* Nb2GeSiSb2 (P-4m2): r²SCAN NN Ge–Si separation 2.61 angstrom, NN Nb–Ge separation 2.72 angstrom, NN Nb–Sb separation 2.86 angstrom
* Li3Ce2US6 (C2/m): r²SCAN NN Li–S separation 2.75 angstrom, NN U–S separation 2.81 angstrom, NN Ce–S separation 2.85 angstrom
* SrV2O6 (strontium metavanadate) (C2/m): r²SCAN NN V–O separation 1.66 angstrom, NN Sr–O separation 2.46 angstrom
* Ni9Zn2Al (P4/mmm): r²SCAN NN Ni–Al separation 2.49 angstrom, nearest-neighbour spacing d(Ni–Ni) 2.49 angstrom, NN Ni–Zn separation 2.50 angstrom
* TlBSe4 (C2/c): r²SCAN+rVV10 NN B–Se separation 2.03 angstrom, NN Tl–Se separation 3.21 angstrom
* CsRb2Np3O12 (R-3m): r²SCAN NN Np–O separation 1.81 angstrom, NN Rb–O separation 3.01 angstrom, NN Cs–O separation 3.09 angstrom
* La4PdAu3 (Pmm2): r²SCAN NN Pd–Au separation 3.10 angstrom, NN La–Pd separation 3.11 angstrom, nearest-neighbour spacing d(Au–Au) 3.12 angstrom, NN La–Au separation 3.15 angstrom
* Ba2InTeS5 (Cmc21): r²SCAN+rVV10 NN Te–S separation 2.42 angstrom, NN In–S separation 2.45 angstrom, NN Ba–S separation 3.12 angstrom